First-principles data

Q: What does r2SCAN give for MoWGe4 (Cmmm) (at 6 GPa)?
A: The longest distance from Mo to its first shell of neighbours is 2.733 Å and the change in volume is -3.009 %.

Q: What does r2SCAN give for Pt2Mo (#71) (uniaxial strain ε = -3% along [010])?
A: The longest distance from Mo to its first shell of neighbours is 2.829 Å and the mean transverse strain is 1.193 %.